We ran r2SCAN-L on a (11-20) slab of SnGeSiO₆ in P312, No. 149 (7.2 Å film) (remark: doubtful: the cells may differ in a second way, such as a distortion that only some of them made, so their differences needn't come from the stated change) and found that its electron affinity is 5.41 eV. When a neutral F vacancy (7-fold site) in Ba4CaF10 in I4/m (30-atom cell, from the pure elements) is calculated with DFT (PBEsol), the formation energy is 6.40 eV. When a (110) slab of Co₄NbTi₅ in P4/mmm, No. 123 (4.2 Å film) is calculated with BEEF-vdW, the work function is 4.18 eV. When a (110) slab of AlZn₄Au₅ in P4/mmm, No. 123 (6.7 Å film) is calculated with DFT (r2SCAN), the work function is 4.69 eV.